Calculated properties

[DFT-r2SCAN] Si19Te8 (R3c), (10-10) surface (remark: perhaps lowered by a distortion): surface energy γ = 0.70 J m-2
[DFT-PBEsol] Sc5Pb3 (P63/mcm), (10-12) facet: surface energy γ = 1.16 J m-2
[DFT-r2SCAN] Sc2InS4 (Fd-3m), (100) facet, another cut: surface energy γ = 0.42 J m-2
[DFT-r2SCAN] V20GaSi4C7 (Cmm2), (101) facet: surface energy γ = 2.84 J m-2
[DFT-r2SCAN] Mo2Fe3Si (P63/mmc), (10-13) surface: surface energy γ = 2.92 J m-2
[DFT-r2SCAN] layered hexagonal MgMoN2, (0001) facet: surface energy γ = 2.73 J m-2
[RPBE] RhBiSb (P21/c), (001) facet: surface energy γ = 0.61 J m-2
[DFT-r2SCAN] YAlSe3 (Pm), (100) surface (remark: may be polar): surface energy γ = 0.35 J m-2
[DFT-r2SCAN] Ag3HfTe4 (P-43m), (310) facet: surface energy γ = 0.35 J m-2
[DFT-r2SCAN] Cs10As2S8BrCl3 (Cm), (010) surface (remark: perhaps lowered by a distortion): surface energy γ = 0.33 J m-2
[r2SCAN+rVV10] SrAlSnH (P3m1), (01-12) surface (remark: may be polar): surface energy γ = 0.93 J m-2
[DFT-r2SCAN] Ti5Zn2Al (P4/mmm), (103) facet: surface energy γ = 1.99 J m-2